Calculated properties

Q: What does r²SCAN + spin-orbit coupling give for LaTa2O5N (space group Pc)?
A: The spin splitting ΔEVB is 0.00 meV, the linear-in-k valence-band spin-splitting parameter is 0.05 eV Å, the conduction-band spin splitting is 0.00 meV and the spin-splitting coefficient α for conduction electrons is 0.07 eV Å.